Simulation summary

Q: What does r2SCAN+rVV10 give for the etch step (*CH2)2(*O)SiF + HF(g) + H2O(g) → (*CH2)2SiF2 + *OH + H2O(g) (HF breaking the Si-O back bond, with H2O as the proton's relay; CH2 in place of two of the site's O neighbours) on α-cristobalite SiO2(101) surface with 4.9 single silanols/nm² (in-plane cell area of 1.63 nm²) (remark: this method missed its lab check on barriers; a higher saddle may lie on the way; a lower path may exist; the saddle covers only a later part of the step)?
A: The intrinsic activation barrier (referenced to the adsorbed reactants) is 2.28 eV and the ETS (relative to separated reactants) is 0.88 eV.

Task: estimate the PBE0-D3(BJ) on r2SCAN+rVV10 geometries result for the reaction La-O + NH3 → La-NH2 + H-O of one molecule with one La-O bond in non-crystalline La2O3 (single representative site, r(La–O) = 2.34 Å, 7 O on the attacked La, 4 La on the leaving O, angles to the bond 96°/102°/102°) (remark: barely checked against measurements; a learned potential made the glass; other bonds change too; probably about 0.2 eV too low, to judge by coupled cluster on molecules; the search is unsure in glasses with a metal; includes the molecule's move from another atom, where it may react more easily; the attacked bond doesn't fully break; a higher saddle may lie on the way).
Answer: transition-state energy above the molecule's lowest state beside the bond 1.44 eV

Q: What does HSE06-D3(BJ)//r2SCAN+rVV10 give for the reaction H2S(g) → SH* + H* (dissociative adsorption) at the two atoms of one dimer (bare Ge and bare Ge) on clean Ge(001) 2×1 (surface supercell of 2.56 nm²) (remark: r2SCAN+rVV10 missed its lab check on barriers)?
A: The transition-state energy relative to the adsorbed state is 0.42 eV, the TS energy vs. separated reactants is -0.41 eV and the activation energy of the reverse reaction is 1.32 eV.

Q: What does HSE06-D3(BJ)//r2SCAN+rVV10 give for the reaction F* + H* → HF(g) (recombinative desorption) at an adatom and the nearest rest atom (Si-F and Si-H) on Si(111)-2×2 with adatoms, otherwise clean (surface supercell of 1.54 nm²) (remark: r2SCAN+rVV10 missed its lab check on barriers)?
A: The E_act is 2.87 eV, the Eb,rev referenced to the adsorbed products is 0.37 eV and the overall kinetic barrier for reaction and desorption (largest cumulative climb between any state and a later one) is 2.89 eV.

Q: What does ωB97M-V//r2SCAN+rVV10 give for the etch step (*Si)2(*SiH)GeF + HF(g) → (*Si)2GeF2 + *SiH2 (HF breaking the Ge-Si dimer bond) on Si0.5Ge0.5(100)-(2×1), with one H on each dimer atom (initial bond lengths at one Ge site: Ge–F 1.76 Å, Ge–Si 2.40, 2.41, 2.45 Å, cell area 1.22 nm²) (remark: r2SCAN+rVV10 missed its lab check on barriers; one random arrangement of the alloy)?
A: The ΔE‡ relative to the adsorbed state is 1.83 eV.

Q: What does RPBE//r2SCAN+rVV10 give for the reaction O-H* + O-AlMe2* → (O)2AlMe* + CH4 (later ligand exchange; following O-H* + AlMe3 → O-AlMe2* + CH4; the grafted Al is bonded to one O and one OH of the surface) on a-Ta2O5 with 4.7 OH/nm² (surface supercell of 1.27 nm²) (remark: r2SCAN+rVV10 missed its lab check on barriers; one patch of a glass that a learned potential made)?
A: The E_act is 1.03 eV and the Eb,rev referenced to the adsorbed products is 1.39 eV.

Task: estimate the r2SCAN+rVV10 result for the reaction Ge-O + CH3OH → Ge-OCH3 + H-O of one molecule with one Ge-O bond in non-crystalline GeO2 (local geometry of one site selected for a low transition state: Ge–O 1.77 Å, Ge–O–Ge 124°, 4 O nearest neighbours at the attacked Ge, 2 Ge at the leaving O) (remark: barely checked against measurements; a learned potential made the glass; other bonds change too; probably about 0.2 eV too low, to judge by coupled cluster on molecules; includes the molecule's move from another atom, where it may react more easily).
Answer: transition-state energy above the molecule's lowest state beside the bond 0.80 eV

Q: What does r2SCAN+rVV10 give for the ligand transfer O* + GeF4 → O-GeF3* + F*, which hands F to a top Hf atom (originally bonded to 6 O) on clean m-HfO2(-111) (cell area 1.31 nm²) (remark: not checked against measurements; a higher saddle may lie on the way; the saddle covers only a later part of the step)?
A: The ΔE‡ relative to the adsorbed state is 0.16 eV, the ETS relative to the separated reactants is -2.73 eV and the overall barrier (largest rise from any state to a later one) is 0.16 eV.

Q: What does rev-vdW-DF2//r2SCAN+rVV10 give for the etch step CF3I(g) → CF3 (on 1 O and 1 Ti) + I (on 1 Ti) (CF3I breaking its C-I bond) on bare (101)-oriented anatase TiO2 surface (in-plane cell area of 1.16 nm²) (remark: not checked against measurements)?
A: The intrinsic activation barrier (referenced to the adsorbed reactants) is 2.06 eV, the ETS (relative to separated reactants) is 1.60 eV, the reverse barrier height is 2.69 eV and the overall energy barrier (largest rise from any state to a later one) is 2.06 eV.

Task: estimate the ωB97M-V//r2SCAN+rVV10 result for the reaction Cl* + H* → HCl(g) (recombinative desorption) at two top atoms that face each other across a trough (Al-Cl and Sb-H) on otherwise adsorbate-free AlSb(110) surface (surface supercell of 1.61 nm²) (remark: r2SCAN+rVV10 missed its lab check on barriers; a lower path may exist; no saddle was found).
Answer: E_act 1.39 eV

Task: estimate the r2SCAN+rVV10 result for the reaction Zr-O + NH3 → Zr-NH2 + H-O of one molecule with one Zr-O bond in non-crystalline Zr2Al2O7 (one representative scissile bond (2.17 Å), attacked Zr centre bound to 8 O, leaving-group O bound to 1 Al and 2 Zr at 97° and 112° to the scissile bond) (remark: barely checked against measurements; a learned potential made the glass; other bonds change too; probably about 0.2 eV too low, to judge by coupled cluster on molecules; the search is unsure in glasses with a metal; includes the molecule's move from another atom, where it may react more easily; the attacked bond doesn't fully break).
Answer: transition-state energy above the molecule's lowest state beside the bond 2.49 eV

Q: What does RPBE//r2SCAN+rVV10 give for the ligand transfer O* + NbF5 → O-NbF4* + F*, which hands F to a top Sn atom (originally bonded to 5 O) on pristine rutile SnO2(110) (cell area 1.29 nm²) (remark: not checked against measurements; sensitive to the slab's thickness; the ligand ends on another atom; the saddle may be that of another motion)?
A: The ΔE‡ relative to the adsorbed state is -0.08 eV, the ETS relative to the separated reactants is -0.58 eV, the activation energy of the reverse reaction is 0.15 eV and the overall barrier (largest rise from any state to a later one) is 0.09 eV.

Q: What does rev-vdW-DF2 on r2SCAN+rVV10 geometries give for the reaction Si-Si + CH3OH → Si-OCH3 + H-Si of one molecule with one Si-Si bond in hydrogenated amorphous silicon, with 10% H (modelled as H12Si108) (at one 2.45 Å bond picked for a low transition state, with the attacked Si bonded to 1 H and 3 Si, and the leaving Si to 4 Si at angles of 109°, 119° and 122° to the bond) (remark: barely checked against measurements; a learned potential made the glass; probably about 0.2 eV too low, to judge by coupled cluster on molecules)?
A: The transition-state energy above the molecule's lowest state beside the bond is 1.24 eV.

Q: What does r2SCAN+rVV10 give for the reaction Zn(C2H5)2(g) → ZnC2H5* + C2H5* (dissociative adsorption; ZnC2H5 goes to the As atom and C2H5 to the In atom) at a threefold atom at the trench's edge and the dimer atom that it bears (bare In and bare As) on clean InAs(001)-β2(2×4) (2.96 nm² cell) (remark: this method missed its lab check on barriers)?
A: The transition-state energy relative to the adsorbed state is 0.38 eV, the TS energy vs. separated reactants is -0.70 eV, the activation energy of the reverse reaction is 0.51 eV and the overall energy barrier (largest rise from any state to a later one) is 0.38 eV.

Task: estimate the HSE06-D3(BJ)//r2SCAN+rVV10 result for the etch step H(g) → H (on the site's neighbour N), with the surface's Si-N parted (the first reaction of H• near the Si-N back bond of (*N)2SiF2; once the site has reacted with 1 HF) on amorphous Si3N4 surface with 4.3 F/nm² and 4.3 NH/nm² (near the site: one N that starts bonded to Si at 1.72, Si at 1.74 and Si at 1.77 Å, 1.16 nm² cell) (remark: this method missed its lab check on barriers; another bond may react more easily; its edge-sharing tetrahedra may be unusually reactive; one patch of a glass that a learned potential made; one site of one small amorphous model; semilocal DFT tends to lower or remove radicals' barriers; the surface is metastable, as it has a lower form).
Answer: intrinsic activation barrier (referenced to the adsorbed reactants) 0.62 eV, ETS (relative to separated reactants) 0.58 eV, reverse barrier height 0.79 eV and overall energy barrier (largest rise from any state to a later one) 0.62 eV

Q: What does r2SCAN+rVV10 give for the reaction TiCl3* → TiCl2* + Cl* (further dissociation; following TiCl4 → TiCl3* + Cl*; the grafted Ti is bonded to three Pt of the surface) on pristine Pt(111) surface (surface supercell of 1.07 nm²) (remark: not checked against measurements; a higher saddle may lie on the way; its electronic state is in doubt; the saddle covers only part of the step; the saddle may be that of another motion)?
A: The E_act is 0.49 eV and the activation energy of the reverse reaction is 0.13 eV.

Q: What does rev-vdW-DF2//r2SCAN+rVV10 give for the etch step *WO + *F → WOF(g) (the W is an adatom, and takes F from the terrace) on W(110) with a terrace F coverage of 0.9 nm⁻² (cell area 1.13 nm²) (remark: not checked against measurements; a higher saddle may lie on the way; the saddle may be that of another motion)?
A: The E_act is 0.22 eV and the reverse barrier height referenced to the adsorbed products is 1.15 eV.

Q: What does HSE06-D3(BJ)//r2SCAN+rVV10 with a ωB97M-V cluster correction give for the etch step (*Si)3CH + CH3(g) → (*Si)3C• + CH4(g) (CH3• taking H) on 4H-SiC(000-1), with one H on each top C atom (0.98 nm² cell) (remark: r2SCAN+rVV10 missed its lab check on barriers; on the hexagonally stacked one of this polytype's two terraces; semilocal DFT tends to lower or remove radicals' barriers)?
A: The intrinsic activation barrier (referenced to the adsorbed reactants) is 0.47 eV, the ETS (relative to separated reactants) is 0.34 eV, the reverse activation barrier with respect to the adsorbed final state is 0.75 eV and the overall barrier height (greatest energy of any state above any preceding one, desorption steps included) is 0.47 eV.

Q: What does RPBE//r2SCAN+rVV10 give for the etch step *NH2 + *NH → *N + NH3(g) (NH3 forming from NH2 and a neighbouring NH; once the site has reacted with 3 HBr) on TiN(100) at zero adsorbate coverage (cell area 1.16 nm²) (remark: not checked against measurements; a higher saddle may lie on the way; its electronic state is in doubt; the initial surface may have a lower form; the reference surface relaxed to a lower form; the saddle covers only a later part of the step)?
A: The E_act is 0.65 eV and the overall barrier height with desorption, max(Ej − Ei) for state j after state i is 0.65 eV.

Q: What does PBE0-D3(BJ) on r2SCAN+rVV10 geometries give for the reaction Si-O + NH3 → Si-NH2 + H-O of one molecule with one Si-O bond in non-crystalline Hf2Si2O5N2 (representative site, bond length 1.6 Å, first shell of attacked Si: 2 O + 2 N, first shell of leaving O: 1 Si + 2 Hf at 94° and 154° to the bond) (remark: barely checked against measurements; a learned potential made the glass; other bonds change too; probably about 0.2 eV too low, to judge by coupled cluster on molecules; the search is unsure in glasses with a metal; the highest of 3 saddles; includes the molecule's move from another atom, where it may react more easily; a higher saddle may lie on the way)?
A: The transition-state energy above the molecule's lowest state beside the bond is 2.23 eV.

Task: estimate the HSE06-D3(BJ)//r2SCAN+rVV10 result for the reaction O-H* + ZnEt2 → O-ZnEt* + C2H6 (first ligand exchange) on hydroxylated monoclinic ZrO2(-111), with 4.5 bridging OH per nm² (simulation cell of area 1.33 nm²) (remark: r2SCAN+rVV10 missed its lab check on barriers; a higher saddle may lie on the way; a lower path may exist).
Answer: transition-state energy above the adsorbed reactants 1.07 eV, energy of the transition state with respect to the infinitely separated reactants -0.63 eV, reverse activation barrier Ea,r with respect to the adsorbed products 1.02 eV and overall kinetic barrier (largest E_later − E_earlier over all pairs of states, counting desorption) 1.07 eV

Task: estimate the r2SCAN on r2SCAN+rVV10 geometries result for the reaction As-Se + NH3 → As-NH2 + H-Se of one molecule with one As-Se bond in amorphous As2Se3 (mean over 3 typical bonds) (remark: barely checked against measurements; a learned potential made the glass; probably about 0.2 eV too low, to judge by coupled cluster on molecules; at some sites the attacked bond doesn't fully break; a higher saddle may lie on the way; at some sites a higher saddle may lie on the way; at some sites it includes the molecule's move from another atom, where it may react more easily).
Answer: transition-state energy above the molecule's lowest state beside the bond 1.42 eV

Task: estimate the r2SCAN+rVV10 result for the reaction InMe3 → InMe2* + Me* (dissociative adsorption) on bare (10-10)-oriented wurtzite ZnO substrate (surface supercell of 1.34 nm²) (remark: this method missed its lab check on barriers; a lower path may exist).
Answer: transition-state energy relative to the adsorbed state 0.60 eV, TS energy vs. separated reactants -1.32 eV and activation energy of the reverse reaction 0.75 eV

Task: estimate the r2SCAN+rVV10 result for the etch step Br2(g) → Br (on 1 O) + Br (on 3 Y) (Br2 breaking its Br-Br bond) on bare bixbyite Y2O3(111) (1.94 nm² cell) (remark: not checked against measurements; no saddle was found).
Answer: ΔE‡ relative to the initial state of the path 0.00 eV